First-principles data

SCAN predicts that CsRhSe₂(112̄0) (space group R3m) (5.8 Å thick) has an ionization potential of 3.17 eV.
SevenNet-l3i5 (machine-learned potential) predicts that the (001) surface of CoPt2 (space group Cmcm) (7.6 Å film) has a surface energy of 2.01 J/m².
HISS gives Pd₈Al₇Ir (space group P1) (far configuration) a density of states within about 0.4 eV of the Fermi level of 0.290 states/eV per atom.
r²SCAN predicts that InAsF₆(112̄0) (space group R3̄) (3.8 Å thick) has an ionization potential of 8.00 eV.
WC predicts that Hg substituting for Cd (site 5 of 5) in Cd5Zn2S7 (space group P1) (1 in 10) (remark: doubtful: it includes the strain energy of another functional's geometry) has a substitution energy of 0.87 eV.
PET-OMAD-S (machine-learned potential) predicts that HfZr3Sb2P2 (space group Cm) has a volume of 20.5 Å³ per atom.
GGA-PBEsol gives Mg₂InBi(100) (space group Pmmn) (13.3 Å thick) (remark: doubtful: the cells may differ in a second way, such as a distortion that only some of them made, so their differences needn't come from the stated change) a density of states within about 0.2 eV of the Fermi level of 0.495 states/eV per atom.
PBEsol+DMFT predicts that Co₃CuAl₂ (space group P3m1) has a largest lasting moment of a d shell in the paramagnet of 0.569 μB, a largest instantaneous moment of a d shell of 1.522 μB and a mass enhancement of the quasiparticles of 1.849.
r2SCAN+SOC predicts that a neutral S vacancy (next to 2 Mo and 1 Ti) in a sheet of TiMoReS6 (27-atom cell) has a work function of 5.45 eV.
rSCAN predicts that a nanosheet of Hf₄TiSSe₉ has an electron affinity of 5.29 eV.
HSE06 gives the (11-20) surface of WMo2CrN4 (space group P-6m2) (5.6 Å film) (remark: doubtful) a density of states within about 0.2 eV of the Fermi level of 0.347 states/eV per atom.
LDA predicts that a (110)-oriented film of Fe₄IrAl₅ (roughly 8 Å in thickness, outermost Al sites occupied by In) has a net magnetic moment of 0.72 μB per atom.
LDA predicts that Li_{Pt} in L1₁-ordered PtCu (substituted fraction x = 1/16) has a density of states within about 0.4 eV of the Fermi level of 0.500 states/eV per atom.
HISS gives the (11-20) surface of BaFeTeO6 (space group P312) (10.2 Å film) an ionization potential of 8.42 eV.
GGA-PBEsol gives NbVO₅ (space group P1̄) (remark: doubtful) a mean electron effective mass of 1.52 electron masses.
GGA-PBEsol gives Zn_{Al} in In₂AlSb₃ (space group P1) (substituted fraction x = 1/6) a lattice constant a of 4.312 Å, a lattice constant b of 4.307 Å, a lattice constant c of 8.481 Å, a mean distance from the doped site to its 5 nearest neighbours of 2.861 Å and a change in volume per atom of -0.335 %.
PBEsol+D3(BJ) predicts that Ca₂NF (space group Fd3̄m) (remark: doubtful) has a hole mass (harmonic mean over directions) of 2.830 m_e.
r2SCAN-L gives Ni₇Si (space group Fm3̄m) a density of states within about 0.4 eV of the Fermi level of 1.082 states/eV per atom, a spin polarisation near the Fermi level of -48.99 % and a largest spin moment on one atom of 0.641 μB.
HSE06 predicts that InGa₃Al₄Sb₈ (space group C2) has a density of 4.886 g/cm³, a mean distance to the nearest neighbour of 2.674 Å, a lattice constant a of 12.40 Å, a lattice constant b of 12.41 Å, a lattice constant c of 8.772 Å and a β of the conventional cell of 134.9 °.
GGA-PBEsol gives Eu_{Sr} in Sr₂RhPt₃Si₄ (space group P4̄m2) (substituted fraction x = 1/8) a substitution energy of -0.62 eV.
GGA-PBEsol predicts that Ti₄SnTe₈(001) (space group F4̄3m) (16.9 Å thick) has a mean distance to the nearest neighbour of 2.729 Å, a distance between the film's outermost nuclei of 14.61 Å and a shortest distance between two atoms of 2.629 Å.
HSE06+D3(BJ) predicts that I_{Pb}[0] in BaPb₂I₆ (space group R3̄m) (36-atom host supercell, chemical potentials taken from the elemental phases) (remark: doubtful: it includes the strain energy of another functional's geometry) has a formation energy of 2.73 eV.
r²SCAN gives Al3In3PAs5 (space group P1) a formation energy of -0.50 eV per atom.
PET-OMat-S (machine-learned potential) predicts that Cl_{S} (site 2 of 4) in SrB₂S₄ (space group Cc) (substituted fraction x = 1/24) has a substitution energy of 0.44 eV.